Computed values

Task: estimate the DFT-PBE result for P_Se in a sheet of HfSe₂ (hafnium diselenide) (with 12.5% phosphorus).
Answer: WF 5.38 eV